DFT results

WRb2Br6(111) in Fm-3m, cubic, film thickness 6.0 Å by DFT-r2SCAN => DOS within ~0.2 eV of E_F 1.351 states/eV per atom